Simulation summary

| Formula | Symmetry | Case | Theory | Remark | Formation energy [eV] |
|---|---|---|---|---|---|
| monoclinic Al$_3$GaAs$_4$ | Cm, monoclinic | neutral Al$_{\mathrm{As}}$ defect (site 1 of 8), 32-atom simulation cell, with respect to the elemental phases | HSE06 | doubtful: it includes the strain energy of another functional's geometry | 4.07 |
| ZrTi4NbN6 | P3m1 | neutral Ti vacancy (site 3 of 4), 48-atom cell, from the pure elements | optB88-vdW | doubtful: it includes the strain energy of another functional's geometry | 3.48 |
| monoclinic In$_2$NbTa$_2$S$_6$ | C2, monoclinic | neutral Ta$_{\mathrm{In}}$ defect, 33-atom simulation cell, with respect to the elemental phases | vdW-DF2 | doubtful: it includes the strain energy of another functional's geometry | 2.92 |
| trigonal Zn$_8$Hf$_3$Sc | P3m1, trigonal | neutral v$_{\mathrm{Hf}}$ defect (next to 4 Hf and 12 Zn), 36-atom simulation cell, with respect to the elemental phases | PBEsol | - | 1.98 |
| monoclinic Ga$_2$Se$_3$ (gallium(III) selenide) | C2/m, monoclinic | neutral v$_{\mathrm{Se}}$ defect (site 1 of 3), supercell of 30 atoms, under gallium-rich conditions | r2SCAN+D3(BJ) | - | 1.48 |
| orthorhombic W$_3$NbS$_2$Se$_6$ | Imm2, orthorhombic | neutral Se$_{\mathrm{S}}$ defect, 24-atom simulation cell, with respect to the elemental phases | rVV10 | - | 0.61 |
| cubic Rh$_3$La$_4$ | I$\bar{4}$3d, cubic | neutral v$_{\mathrm{Rh}}$ defect, supercell of 28 atoms, under rhodium-rich conditions | r2SCAN+SOC | doubtful: it includes the strain energy of another functional's geometry | 1.23 |
| orthorhombic Al$_3$Cu$_3$Ti$_2$ | Pmmm, orthorhombic | neutral Cu$_{\mathrm{Ti}}$ defect, 32-atom simulation cell, with respect to the elemental phases | AM05 | doubtful: it includes the strain energy of another functional's geometry | 0.99 |
| rhombohedral Sc$_2$SeS | R3m, rhombohedral | neutral C$_{\mathrm{i}}$ defect, 52-atom simulation cell, with respect to the elemental phases | SOGGA | doubtful: it includes the strain energy of another functional's geometry | 3.06 |
| monoclinic Zn$_3$CaF$_8$ | Cm, monoclinic | neutral F$_{\mathrm{i}}$ defect, 36-atom simulation cell, with respect to the elemental phases | PBEsol | - | 0.40 |
| monoclinic Zn$_4$Cd$_2$MgO$_7$ | Cm, monoclinic | neutral v$_{\mathrm{O}}$ defect (site 4 of 7), 42-atom simulation cell, with respect to the elemental phases | HSE06 | doubtful: it includes the strain energy of another functional's geometry | 3.92 |
| rhombohedral AlIn$_6$Sb$_7$ | R3, rhombohedral | neutral Al$_{\mathrm{In}}$ defect (site 2 of 2), 42-atom simulation cell, with respect to the elemental phases | PBEsol | - | -0.04 |
| Ti6GaSi | P-6m2 | neutral Ti vacancy (site 1 of 2), 24-atom cell, from the pure elements | optB88-vdW | doubtful: it includes the strain energy of another functional's geometry | 1.58 |
| In5AlP5Sb | P3m1 | neutral P-on-In antisite (site 1 of 5), 48-atom cell, from the pure elements | LDA | doubtful: it includes the strain energy of another functional's geometry | 2.13 |
| cubic CuRhIrSi | F$\bar{4}$3m, cubic | neutral v$_{\mathrm{Cu}}$ defect, 32-atom simulation cell, with respect to the elemental phases | PET-OMat-S (machine-learned potential) | - | -0.07 |
| Ge2Si5C5Sn2 | R3m | neutral Ge vacancy (site 1 of 2), 42-atom cell, from the pure elements | r²SCAN | doubtful: two programs disagree under PBEsol | -0.08 |
| rhombohedral NbZr$_4$CN$_4$ | R$\bar{3}$m, rhombohedral | neutral B$_{\mathrm{i}}$ defect, 30-atom simulation cell, with respect to the elemental phases | r²SCAN | - | 4.28 |
| orthorhombic SnTi$_2$Ba$_3$O$_9$ | Cmm2, orthorhombic | neutral v$_{\mathrm{Ti}}$ defect, 30-atom simulation cell, with respect to the elemental phases | PBEsol | - | 15.16 |
| trigonal Co$_2$HfP$_2$ | P$\bar{3}$m1, trigonal | neutral N$_{\mathrm{i}}$ defect, 30-atom simulation cell, with respect to the elemental phases | HSE06 | doubtful: it includes the strain energy of another functional's geometry | 1.16 |
| Cs2AuBi | Cmcm | neutral Cs interstitial, 32-atom cell, from the pure elements | HSE06 | doubtful: it includes the strain energy of another functional's geometry | 1.59 |
| hexagonal SnCa$_3$ | P6$_3$/mmc, hexagonal | neutral Sn$_{\mathrm{i}}$ defect, supercell of 24 atoms, under tin-rich conditions | HSE06 | doubtful: it includes the strain energy of another functional's geometry | -0.14 |
| rhombohedral Ga$_4$In$_3$As$_7$ | R3, rhombohedral | neutral As$_{\mathrm{In}}$ defect, 28-atom simulation cell, with respect to the elemental phases | SCAN | doubtful: it includes the strain energy of another functional's geometry | 2.00 |
| trigonal PdRh$_2$ | P$\bar{3}$m1, trigonal | neutral v$_{\mathrm{Pd}}$ defect, supercell of 27 atoms, under palladium-rich conditions | r2SCAN+SOC | doubtful: it includes the strain energy of another functional's geometry | 1.30 |
| hexagonal Sc$_{10}$Sb$_3$As$_3$ | P$\bar{6}$2m, hexagonal | neutral Sb$_{\mathrm{i}}$ defect, 32-atom simulation cell, with respect to the elemental phases | LDA | doubtful: it includes the strain energy of another functional's geometry | -2.30 |